According to LDA, Ga2PbBr6 in R3 has a calculated band gap of 2.23 eV. According to MS2, SrMg2CuGa in I4mm has a calculated band gap of 0.00 eV. At the HSE06 level, Mg2CdZn3O6 in P3m1 (+0.8% biaxial strain in the (10-10) plane) shows a calculated band gap of 2.89 eV. At the DD-RSH-CAM level, Ba2ZnF6 in P-3m1 shows a calculated band gap of 12.13 eV. According to r2SCAN, AgErS2 in R-3m (on the lattice of KErS2) (remark: doubtful: the cell isn't fully relaxed) has a calculated band gap of 0.00 eV. According to DSH, Mg3ZnTe4 in I-42m has a calculated band gap of 3.41 eV. According to HSE06, ZrTiZnGa in I-4m2 has a calculated band gap of 0.00 eV. At the vdW-DF-C09 level, Sc2InGaN4 in P3m1 (uniaxial strain ∥ [0001]: -0.8%) shows a calculated band gap of 1.45 eV.